DFT results

Formula	System	Method	Remark	Charge state with the lowest formation energy at every Fermi level in the GaAs gap [e]
a regular As-As bond near the interface of Al2O3 on As-terminated GaAs(001)	1.5 Å into the GaAs from interface 2, the lower As-terminated (001) face of GaAs against Al2O3, at a site bonded to 1 Al + 1 As + 2 Ga	DFT-HSE06	one site in one model; shallow levels aren't counted; a lower state of another sort isn't counted	0.00
an O vacancy near the interface of HfO2 on Ga-terminated GaAs(001)	2.3 Å into the amorphous HfO2 from interface 2, the lower cation-terminated (001) face of GaAs against HfO2, at a site bonded to 3 Hf	HISS	one site in one model; shallow levels aren't counted; the defect moves or rebonds away from this site; a lower structure may be missing	2